We ran LAK on r²SCAN geometries on ZnO:Mo (P6_3mc, N_Mo = 8.8×10²⁰ cm⁻³, substitutional on 2.08% of the Zn sublattice) (neutral dopants in a periodic supercell, undoped r2SCAN lattice parameters, without SOC) (remark: not checked against measurements) and found that its total magnetic moment per dopant is 2.03 μB, its site-projected magnetic moment of Mo is 1.67 μB and its magnetic moment on the neighbours of Mo is 0.16 μB. When heavily nitrogen-doped 3C-SiC (F-43m, doping concentration 1.5×10²¹ cm⁻³, 3.12% Si-site substitution) (without spin-orbit coupling, r2SCAN cell size and shape kept as before doping, periodically spaced neutral dopants, local point group 3m) is calculated with LAK on r²SCAN geometries (remark: not checked against measurements), the total magnetic moment per dopant is 1 μB, the site-projected magnetic moment of N is 0.21 μB and the magnetic moment on the neighbours of N is 0.29 μB. We ran HSE06 on r²SCAN geometries on InP (F-43m) with C on 6.25% of the In sites (1.2×10²¹ cm⁻³) (periodic array of neutral dopants, at the undoped r2SCAN+rVV10 lattice, site symmetry 3m, no spin-orbit coupling) (remark: not checked against measurements; another form is close in energy, and other methods may prefer it) and found that its total magnetic moment per dopant is 1 μB, its site-projected magnetic moment of C is 0.33 μB and its magnetic moment on the neighbours of C is 0.03 μB. We ran HSE06 on r²SCAN geometries on tungsten-doped In2O3 (Ia-3) with [W_In] = 1.9×10²¹ cm⁻³ (6.25% of that sublattice) (r2SCAN cell dimensions of the dopant-free crystal, periodic neutral dopants on 6-coordinate sites with O ligands, local point group 2, spin-orbit effects excluded) (remark: not checked against measurements; another form is close in energy, and other methods may prefer it) and found that its total magnetic moment per dopant is 1.51 μB, its site-projected magnetic moment of W is 1.52 μB and its magnetic moment on the neighbours of W is -0.02 μB. We ran TASK on r²SCAN geometries on SnO2 (P42/mnm) with W on 2.08% of the Sn sites (5.7×10²⁰ cm⁻³) (periodic array of neutral dopants, at the undoped r2SCAN lattice, no spin-orbit coupling) (remark: not checked against measurements; dopant states pin the Fermi level, so the carrier count is an estimate) and found that its total magnetic moment per dopant is 1.08 μB, its site-projected magnetic moment of W is 0.94 μB and its magnetic moment on the neighbours of W is -0.16 μB. We ran r²SCAN on r²SCAN+rVV10 geometries on MoTe2 (2H polytype, P63/mmc) containing 5.4×10²⁰ Re atoms per cm³ on 4.17% of its Mo lattice sites (bulk layered crystal, periodic array of neutral dopants, at the undoped r2SCAN+rVV10 lattice, site symmetry mm2, no spin-orbit coupling) (remark: not checked against measurements; another form is close in energy, and other methods may prefer it) and found that its total magnetic moment per dopant is 1 μB, its site-projected magnetic moment of Re is 0.49 μB and its magnetic moment on the neighbours of Re is 0.01 μB. When SnO2 (P42/mnm) with Bi on 6.25% of the Sn sites (1.7×10²¹ cm⁻³) (periodic array of neutral dopants, at the undoped r2SCAN lattice, no spin-orbit coupling) is calculated with HSE06 on r²SCAN geometries (remark: not checked against measurements), the total magnetic moment per dopant is 1 μB, the site-projected magnetic moment of Bi is 0.30 μB and the magnetic moment on the neighbours of Bi is 0.61 μB. We ran TASK on r²SCAN+rVV10 geometries on 2H-MoTe2 (P63/mmc) doped on the Mo site to Ta/(Ta + Mo) = 12.5% (1.6×10²¹ cm⁻³) (bulk layered material, ordered neutral dopants, lattice constants fixed at pristine r2SCAN+rVV10 values, SOC neglected) (remark: not checked against measurements) and found that its total magnetic moment per dopant is 0.29 μB, its site-projected magnetic moment of Ta is 0.03 μB and its magnetic moment on the neighbours of Ta is -0.02 μB. We ran r2SCAN on Nb-doped β-Ga2O3 (C2/m, 2.5% of Ga sites substituted, 9.5×10²⁰ cm⁻³) (charge-neutral periodic doping, site bonded to 6 oxygen atoms, cell fixed to the undoped r2SCAN lattice, dopant site symmetry m, no spin-orbit interaction) (remark: not checked against measurements; dopant states pin the Fermi level, so the carrier count is an estimate) and found that its total magnetic moment per dopant is 1.23 μB, its site-projected magnetic moment of Nb is 0.95 μB and its magnetic moment on the neighbours of Nb is 0.00 μB. We ran TASK on r²SCAN geometries on β-Ga2O3 (C2/m) with Nb on 4.17% of the Ga sites (1.6×10²¹ cm⁻³) (periodic array of neutral dopants, site beside 6 O, at the undoped r2SCAN lattice, site symmetry m, no spin-orbit coupling) (remark: not checked against measurements; dopant states pin the Fermi level, so the carrier count is an estimate) and found that its total magnetic moment per dopant is 1.84 μB, its site-projected magnetic moment of Nb is 1.47 μB and its magnetic moment on the neighbours of Nb is -0.08 μB. We ran HSE06 on r²SCAN geometries on crystalline InGaZnO4 (R3m) at a substitutional Ce doping level of 3.1×10²¹/cm³ (In-site fraction 25%) (crystalline, separate Ga and Zn layers, periodic dopants (q = 0), undoped r2SCAN cell, w/o SOC) (remark: not checked against measurements) and found that its total magnetic moment per dopant is 1 μB, its site-projected magnetic moment of Ce is 0.93 μB and its magnetic moment on the neighbours of Ce is -0.02 μB. We ran LAK on r²SCAN+rVV10 geometries on MoTe2 (2H polytype, P63/mmc) containing 5.4×10²⁰ P atoms per cm³ on 2.08% of its Te lattice sites (bulk layered material, ordered neutral dopants, lattice constants fixed at pristine r2SCAN+rVV10 values, SOC neglected) (remark: not checked against measurements; its carriers are neither clearly free nor bound) and found that its total magnetic moment per dopant is 0.97 μB, its site-projected magnetic moment of P is 0.15 μB and its magnetic moment on the neighbours of P is 0.26 μB. We ran LAK on r²SCAN geometries on β-Ga2O3 (C2/m) with Ti on 8.33% of the Ga sites (3.2×10²¹ cm⁻³) (periodic array of neutral dopants, site beside 6 O, at the undoped r2SCAN lattice, no spin-orbit coupling) (remark: not checked against measurements) and found that its total magnetic moment per dopant is 0.99 μB, its site-projected magnetic moment of Ti is 0.87 μB and its magnetic moment on the neighbours of Ti is -0.02 μB. When crystalline InGaZnO4 (R3m) at a substitutional W doping level of 1.4×10²¹/cm³ (Ga-site fraction 11.1%) (crystal with Ga and Zn in separate layers, periodic array of neutral dopants, at the undoped r2SCAN lattice, site symmetry m) is calculated with r2SCAN (remark: not checked against measurements; another form is close in energy, and other methods may prefer it), the total magnetic moment per dopant is 2.01 μB, the mean lattice strain Δa/a on cell relaxation is 0.541 %, the c-axis lattice strain upon cell relaxation is 0.404 %, the lattice strain perpendicular to the c axis upon cell relaxation is 0.609 %, the dopant lattice expansion coefficient β = (Δa/a)/N is 3.97 Å^3 and the calculated band gap change due to dopant-induced lattice strain alone is -0.059 eV. We ran r2SCAN on Si (Fd-3m) with N on 0.781% of the Si sites (3.9×10²⁰ cm⁻³) (periodic array of neutral dopants, at the undoped r2SCAN lattice, site symmetry 3m, no spin-orbit coupling) (remark: not checked against measurements; another form is close in energy, and other methods may prefer it) and found that its total magnetic moment per dopant is 1 μB, its site-projected magnetic moment of N is 0.06 μB and its magnetic moment on the neighbours of N is 0.23 μB. When crystalline InGaZnO4 (R3m) at a substitutional Ce doping level of 1.4×10²¹/cm³ (Ga-site fraction 11.1%) (crystalline, separate Ga and Zn layers, periodic dopants (q = 0), undoped r2SCAN cell, w/o SOC) is calculated with LAK on r²SCAN geometries (remark: not checked against measurements; dopant states pin the Fermi level, so the carrier count is an estimate), the total magnetic moment per dopant is 0.92 μB, the site-projected magnetic moment of Ce is 0.72 μB and the magnetic moment on the neighbours of Ce is -0.03 μB. We ran r2SCAN on Ga-site-doped GaN (P63mc, [Cd]/([Cd]+[Ga]) = 6.25%, N_Cd = 2.7×10²¹ cm⁻³) (neutral dopants in a periodic supercell, undoped r2SCAN lattice parameters, without SOC) (remark: not checked against measurements; its carriers are neither clearly free nor bound) and found that its total magnetic moment per dopant is 1 μB, its site-projected magnetic moment of Cd is 0.08 μB and its magnetic moment on the neighbours of Cd is 0.66 μB. When GaN (P63mc) with Si on 6.25% of the N sites (2.7×10²¹ cm⁻³) (periodic array of neutral dopants, at the undoped r2SCAN lattice, no spin-orbit coupling) is calculated with TASK on r²SCAN geometries (remark: not checked against measurements), the total magnetic moment per dopant is 0.56 μB, the site-projected magnetic moment of Si is 0.13 μB and the magnetic moment on the neighbours of Si is 0.10 μB. When 3C-SiC (F-43m) with Al on 3.12% of the C sites (1.5×10²¹ cm⁻³) (periodic array of neutral dopants, at the undoped r2SCAN lattice, no spin-orbit coupling) is calculated with LAK on r²SCAN geometries (remark: not checked against measurements), the total magnetic moment per dopant is 1 μB, the site-projected magnetic moment of Al is 0.15 μB and the magnetic moment on the neighbours of Al is 0.20 μB. We ran r2SCAN on crystalline InGaZnO4 (R3m) at a substitutional Ti doping level of 1.4×10²¹/cm³ (Zn-site fraction 11.1%) (crystalline, separate Ga and Zn layers, periodic dopants (q = 0), undoped r2SCAN cell, w/o SOC) (remark: not checked against measurements; dopant states pin the Fermi level, so the carrier count is an estimate) and found that its total magnetic moment per dopant is 0.81 μB, its site-projected magnetic moment of Ti is 0.70 μB and its magnetic moment on the neighbours of Ti is -0.02 μB. When GaN (P63mc) with Cd on 2.08% of the Ga sites (9.2×10²⁰ cm⁻³) (periodic array of neutral dopants, at the undoped r2SCAN lattice, no spin-orbit coupling) is calculated with LAK on r²SCAN geometries (remark: not checked against measurements), the total magnetic moment per dopant is 0.68 μB, the site-projected magnetic moment of Cd is 0.03 μB and the magnetic moment on the neighbours of Cd is 0.25 μB. When hexagonal SiC (4H, P6₃mc) with 3.0×10²¹ Ga atoms/cm³ occupying 6.25% of the Si positions (periodic array of neutral dopants, site beside 4 C (hexagonal), at the undoped r2SCAN lattice, site symmetry 3m) is calculated with r2SCAN (remark: not checked against measurements; another form is close in energy, and other methods may prefer it; the moment in the relaxation may come from a coarse k-mesh), the total magnetic moment per dopant is 0.10 μB. We ran TASK on r²SCAN+rVV10 geometries on 2H-MoSe2 (P63/mmc) doped on the Mo site to Nb/(Nb + Mo) = 12.5% (2.0×10²¹ cm⁻³) (bulk layered material, ordered neutral dopants, lattice constants fixed at pristine r2SCAN+rVV10 values, SOC neglected) (remark: not checked against measurements) and found that its total magnetic moment per dopant is 0.28 μB, its site-projected magnetic moment of Nb is 0.05 μB and its magnetic moment on the neighbours of Nb is -0.01 μB. We ran HSE06 on r²SCAN geometries on hexagonal SiC (4H, P6₃mc) with 1.3×10²¹ In atoms/cm³ occupying 2.78% of the C positions (periodic neutral impurity centers of 3m symmetry, hexagonal site with a first shell of 4 Si, pristine r2SCAN lattice vectors, non-SOC calculation) (remark: not checked against measurements; another form is close in energy, and other methods may prefer it) and found that its total magnetic moment per dopant is 1 μB, its site-projected magnetic moment of In is 0.23 μB and its magnetic moment on the neighbours of In is 0.20 μB.